First-principles data

When the Hf-Tc-Ru compound Hf2TcRu (Fm-3m, #225) is calculated with r2SCAN meta-GGA, the unscreened plasma energy of free electrons is 6.24 eV, the lowest plasmon is 11.97 eV, the sunlight absorbed by an opaque piece is 46 %, the daylight through a 10 nm film is 19 % and the mean interband ε2 from 800 to 2500 nm is 8.4.
We ran r2SCAN meta-GGA on Ag2PbP2O7 (P-1, #2) and found that its distance to the next valence band is 0.04 eV.
When the Ba-Pd-Ga-Sn compound BaPdGaSn (R3m, #160) is calculated with r2SCAN meta-GGA, the electrons per atom (filled shells, Ga 4p) is 2.4, the band centre from the Fermi level (filled shells, Ga 4p) is -2.47 eV, the electrons per atom (filled shells, Sn 5s) is 1.5, the band centre from the Fermi level (filled shells, Sn 5s) is -7.04 eV, the electrons per atom (filled shells, Sn 5p) is 2.9 and the band centre from the Fermi level (filled shells, Sn 5p) is -2.36 eV.
When C4H10Cl2GaN (P21/c, #14) is calculated with r2SCAN+rVV10, the mean Bader basin volume (N) is 12.0 Å³, the mean Bader basin volume (H) is 6.5 Å³, the mean Bader basin volume (Ga) is 10.7 Å³, the mean Bader basin volume (C) is 8.8 Å³ and the mean Bader basin volume (Cl) is 33.9 Å³.